When ordered Cd0.75Hg0.25Te (P-43m, cubic) is calculated with PBEsol+D3 (remark: doubtful: it includes the strain energy of another functional's geometry), the energy of mixing from CdTe and HgTe in the F-43m structure is 3.719 meV/atom. We ran r2SCAN on ordered Cd0.25Hg0.75Te (P-43m, cubic) and found that its energy of mixing from CdTe and HgTe in the F-43m structure is 4.176 meV/atom.